First-principles data

| Compound | Case | Method | Remark | Result |
|---|---|---|---|---|
| sulfur-containing [1-10] symmetric tilt boundary Σ11(113) in bcc molybdenum | interstitial solute, areal density 3.04 nm⁻² | PBEsol + Landauer transport | the same calculation in r2SCAN missed its lab check on pure metals' clean boundaries; the solute changed the boundary's structure; may not be converged | specific resistance added to the clean boundary's 0.281 fΩ m²; specific resistance 1.10 fΩ m²; mean electron reflection probability 58.0 %; Landauer conductance per area 0.5283 ×10¹⁵ S/m² |
| OH-covered monoclinic HfO2(-111) (2.3 terminal OH nm⁻², 2.3 bridging OH nm⁻²) | band of the Ru-C stretch of CH bonded to two C and Ru (mixed with the antisymmetric Hf-O stretch of O bonded to three Hf and Ru; symmetric Hf-O stretch of O bonded to two Hf and Ru; one mode per cell) at the reacting site after the step O-H* + RuCp2 → O-Ru(C5H5)* + CpH, lateral cell size 1.3 nm² | GGA-PBEsol | not checked against measurements; the product may have lower forms; less sure, as it couples to atoms that were held; rough, from few k-points | infrared intensity (per cell, summed over both in-plane directions) 130 km/mol |
| bare W(110) | Cl atom (in Cl3W; bonded to W, and to W of the surface; one of 2 alike) of the adsorbed product of the step WCl4* → WCl3* + Cl* (earlier: WCl5 dissociates at its bond to Cl), coverage 0.88 per nm² | r²SCAN ΔSCF on r²SCAN+rVV10 geometries | not checked against measurements; the product may have lower forms | core-level Cl 2p3/2 binding-energy shift (relative to Cl bonded to H in gaseous HCl, after adding the adsorbate-free surface's work function) -3.85 eV; initial-state part of the Cl 2p3/2 shift (relative to Cl bonded to H in gaseous HCl, after adding the adsorbate-free surface's work function) 0.43 eV; final-state (screening) part of the Cl 2p3/2 shift (relative to Cl bonded to H in gaseous HCl, after adding the adsorbate-free surface's work function) -4.28 eV |
| gas-phase dissociative ionization e⁻ + GaBr3(SMe2) → GaBr3 + Me2S⁺ + 2 e⁻ | - | CCSD(T)//ωB97X-D3(BJ) | not checked against measurements | thermochemical threshold energy at 0 K 9.76 eV |
| fluorinated monoclinic HfO2(-111), with 18.3 F per nm² | reaction Hf* + 4 F* + 2 CF3COOH(g) → Hf vacancy + HfF2(CF3COO)2(g) + 2 HF(g) at a top Hf atom (originally bonded to 6 F; already out on the surface, 6.3 Å from its lattice site), in a rebuilt form of the surface, 1.31 nm² cell | HSE06-D3(BJ)//r²SCAN+rVV10 | r2SCAN+rVV10 missed its lab check on which materials etch; the surface has many rebuilt forms, and lower ones may exist; the surface is metastable, as it has a lower form | overall reaction energy per atom removed 2.87 eV |
| gaseous BCl2(OtBu) | name: (tert-butoxy)dichloroborane | binary-encounter-Bethe (BEB) theory on G0W0 levels//ωB97X-D3(BJ) | not checked against measurements | total electron-impact ionization cross section at 100 eV 20.5 Å²; total electron-impact ionization cross section at 200 eV 16.2 Å²; total electron-impact ionization cross section at 500 eV 9.50 Å²; total electron-impact ionization cross section at 1000 eV 5.75 Å² |
| amorphous GaZnO_x (Ga/Zn = 2/1) | Ga atom (bonded to 4 O; 3.57 Å from the defect) at interstitial H (charge -1; as H on metal; nearest metals Ga at 1.6 Å, Ga at 2.0 Å, Ga at 2.5 Å, Ga at 3.1 Å and Zn at 3.4 Å) | HSE06 on r²SCAN geometries | such values missed their lab check; a learned potential made the glass; usually not the lowest form at this charge | quadrupole coupling C_Q of ⁷¹Ga 23.6 MHz |
| diamond cubic silicon | Ge_Si-Si_i, net magnetization 0 μB (q = +2), 1 μB (q = +1) | HISS | one charge is never the lowest (negative U); the carrier changes its orbital on the way; such barriers missed their lab check, and real ones can be far lower | Marcus capture barrier (electron capture at charge +2) 0.03 eV; classical capture barrier from the configuration-coordinate curves (hole capture at charge +1) 0.14 eV; Marcus capture barrier (hole capture at charge +1) 0.20 eV |